Computed values

gaseous MnS2, name: manganese disulfide
functional: ωB97M-V//ωB97X-D3(BJ)
remark: not checked against measurements; spin-contaminated
vertical ionization energy: 9.29 eV
vertical electron affinity: 2.97 eV
adiabatic electron affinity: 2.99 eV
anion vertical detachment energy: 3.03 eV

surface reaction CH3C(CH2)CH3_ads → CH3C(CH2)CH2_ads + H_ads on single-crystal Ru(10-15)
functional: harmonic transition-state theory on optB88-vdW//rev-vdW-DF2
remark: the same calculation in rev-vdW-DF2 missed its lab check on barriers
log10 of the forward rate constant in s⁻¹ (200 °C): 11.6
log10 of the forward rate constant in s⁻¹ (300 °C): 11.8
log10 of the forward rate constant in s⁻¹ (400 °C): 12.0
log10 of the backward rate constant in s⁻¹ (300 °C, per site at unit coverages): 6.4
log10 of the reaction probability per collision from the gas (300 °C): 0.0

corundum (Al2O3), Cu_i center
functional: HSE06
remark: this charge state isn't settled
distance from the Cu atom to its nearest neighbour, O (charge -2): 2.02 Å

aqueous-phase W–O bond scission in the WO3 cluster model WO2(OH)-OWO2OH by HO2⁻ without O–O cleavage in the anion, with 3 extra explicit water molecules and 1 M etchant, route where the new group first attaches to the metal
functional: ωB97M-V/C-PCM//B3LYP-D4
remark: this method missed its lab check; rough, as its top isn't a saddle; the metal has fewer neighbors than in many solids, so may react far more easily than its film; the metal may hold too few waters; ωB97M-V's barriers on metals are below measured ones; forms with a further bridge, which can be much lower, were left out
Gibbs energy barrier at 25 °C (largest rise from the reactants or any minimum reached first): 30.2 kJ/mol
log10 of the Eyring rate per bond in s⁻¹ (25 °C, 1 mol/L of etchant): 7.5

hydroxylated (-111) face of monoclinic-phase ZrO2 bearing 4.5 bridging OH groups per square nanometer, N atom (in C6H18N3O3Zr; bonded to 2 C and Zr) of the adsorbed product of the step O-Zr(NMe2)3* + O3 → O-Zr(NMe2)2(NMeCH2-OOOH)* (earlier: Zr(NMe2)4 binds at O-H and loses NMe2 as HNMe2), adsorption density 0.75 nm⁻²
functional: r2SCAN+rVV10
remark: the product may have lower forms
bond length N-C: 1.45 Å
bond length N-Zr: 2.09 Å
height above the adsorbate-free surface's top heavy atom: 3.2 Å

Ti(cyclo[CCHCHCHCH]) adsorbed on Si-terminated C54-TiSi2(111) precovered with 8.8 Si per nm², supercell area of 1.36 nm²
functional: rev-vdW-DF2
remark: this method missed its lab check on clean surfaces
formation energy (against Ti(s), CH4(g) and H2(g)): 3.30 eV
change in adsorption energy from the clean surface (positive if weaker): -0.66 eV

a-SiO2 slab with 4.1 surface OH per nm², reaction O-H* + Ru(acac)2(CO)2 → O-Ru(acac)(CO)2* + Hacac (Ru(acac)2(CO)2 = bis(acetylacetonato)dicarbonylruthenium) at a full inhibitor layer of acetic acid (bound by AcOH + OH* → C2H3O2* + H2O; 3.4 per nm²), surface cell area 1.45 nm²
functional: ωB97M-V//r2SCAN+rVV10
remark: not checked against measurements; from a constrained structure, not a true saddle; one patch of a glass that a learned potential made; other bonds change too; the slab has a lower form
transition-state energy (relative to the separated reactants): 1.06 eV
shift of the transition-state energy by the inhibitor (inhibited less uninhibited surface, each at its best site): 1.29 eV

aminated monoclinic HfO2(001), with 3.8 bridging NH2 and 3.8 bridging OH per nm², surface Hf atom (bonded to 5 O and N, and to O of the adsorbate; 1.2 Å below the adsorbate-free surface's top heavy atom) beside reacted acetic acid (split into C2H3O2 (on Hf) and H (on N)), coverage 0.95 per nm²
functional: r2SCAN ΔSCF on r2SCAN+rVV10 geometries
remark: its lab check passed, but had no case like this; the surface is metastable, as it has a lower form; its calibration, in a metal, may not carry over; other products may be lower; less sure for a transition metal in a compound
core-level Hf 4f7/2 binding energy (from the vacuum level of the adsorbate-free surface, calibrated to one measured line): 20.82 eV

amorphous carbon-doped silicon oxide (SiCOH) with a methyl/Si molar ratio of one third (represented by Si30C10O55H30), one H2O molecule
functional: transition-state theory on rev-vdW-DF2 on r2SCAN+rVV10 geometries
remark: not checked against measurements; the glass is a bond-switching model; uncertain by an order of magnitude or more; a real film may be far more permeable; in some cells one of the path's saddles is unconfirmed, so the barrier may be too low, or a lower path may be missing
log10 of the permeability in mol/(m s Pa) (dilute gas, 200 °C, median over 5 cells): -16.4
log10 of the permeability in mol/(m s Pa) (dilute gas, 400 °C, median over 5 cells): -15.9

electron-impact ion-pair formation from gas-phase RhF6 giving RhF5⁺ and F⁻
functional: r2SCAN-D4//ωB97X-D3(BJ)
remark: not checked against measurements
thermochemical threshold energy at 0 K: 11.45 eV

dissociative electron attachment to gas-phase HfCl(OH) yielding Cl⁻ and Hf(OH)
functional: CCSD(T)//ωB97X-D3(BJ)
remark: not checked against measurements; the spin-orbit correction may lower a closed shell slightly too much
thermochemical threshold energy at 0 K: 1.67 eV

product complex of the gas-phase reaction Si(OCH3)3(CH2CH2CH3) + B(OH)(OSiH3)2 → Si(OCH3)2(CH2CH2CH3)(OB(OSiH3)2) + CH3OH, singlet; second reactant: a molecular model of boron's hydroxyl; surface modeled: silica
functional: r2SCAN-D4//ωB97X-D3(BJ)
remark: not checked against measurements
enthalpy at 298 K relative to the separated reactants: -43.7 kJ/mol